La$_2$CoCuSb$_4$ (No. 115), (001) plane strained biaxially by +1.5% / MACE-MPA-0 (machine-learned potential) / V/N 25.4 A^3/atom
AuBi$_8$Sb (No. 21) / SCAN / DOS within ~0.2 eV of E$_F$ 0.554 states/eV per atom
Ta$_2$MoVC$_4$ (No. 166), (0001) biaxial strain, ε$_∥$ = +1.5%, ε$_⊥$ = 0 / GGA-PBEsol / average nearest-neighbor distance 2.184 Å / distance from carbon to the closest atom in its first coordination shell 2.152 Å / distance from C to its farthest first-shell neighbor 2.222 Å
SiGe (Cm), at 3 GPa / GFN1-xTB (tight binding) / computed bandgap 0.15 eV; vs observed: Si0.5Ge0.5 (alloy, amorphous): optical gap = 1.43 eV (film, hydrogenated a-Si,Ge:H, about 50 at.% Ge, magnetron sputtered, Tauc plot)
LaMnGa$_2$ (No. 123) / GGA-PBEsol / V/N 18.9 A^3/atom
ordered CsZnCl$_{1.5}$Br$_{1.5}$ (No. 187), (10-10) plane strained biaxially by +1.2% / PBEsol+D3(BJ) / V/N 27.8 A^3/atom
ordered Hf$_{0.25}$Ti$_{0.25}$Zr$_{0.5}$O$_2$ (No. 111), uniaxially strained by +3% along [001], zero transverse strain / GW (G0W0 from PBE) / computed bandgap 4.85 eV
Pb$_5$C$_4$Ge (No. 160) / r2SCAN+rVV10 / V/N 20.7 A^3/atom
Au$_4$InBi (No. 146), uniaxial strain ε = -3% along [0001] / GGA-PBEsol / V/N 20.1 A^3/atom
ordered Hf$_{2.5}$Zr$_{2.5}$Pt$_3$ (No. 38), (001) plane strained biaxially by +0.5% / GGA-PBEsol / DOS within ~0.4 eV of E$_F$ 0.963 states/eV per atom / E(ε) − E(0) 0.582 meV atom⁻¹ / mean in-plane stress (negative in compression) 1.123 GPa
WMoS3Se (Cm), -0.75% biaxial strain in the (100) plane / r2SCAN+rVV10 / hole conductivity effective mass (directional harmonic mean) 0.794 m₀
HfNbSe4, sheet / PBEsol+SOC / vacuum work function 5.03 eV
rock salt columbium carbide / GGA-PBE / DOS within ~0.2 eV of E$_F$ 0.371 states/eV per atom / Fermi-surface average of v$_F$ 8.039 10⁵ m/s / G$_H$ 202.2 GPa / Young's modulus (Voigt–Reuss–Hill average) 495.7 GPa / elastic modulus C$_{11}$ 656.5 GPa / elastic modulus C$_{12}$ 123.9 GPa; vs observed: shear modulus = 167 GPa (average shear modulus), Young's modulus = 580 GPa, C11 = 620 GPa (rock salt, single crystal), C12 = 200 GPa (rock salt, single crystal)
ordered W$_{0.75}$Mo$_{0.25}$O$_3$ (No. 25), (100) plane strained biaxially by +0.75% / GGA-PBEsol / V/N 14.1 A^3/atom
aluminium orthophosphate (No. 82) / optB88-vdW / electron effective mass 0.57 m₀
MgZnAl4O8 (F-43m), -3% uniaxial strain along [001], other dimensions held / MACE-MPA-0 (machine-learned potential) / E(ε) − E(0) 7.858 meV atom⁻¹ / longitudinal stress in uniaxial tension (+) or compression (−) -8.708 GPa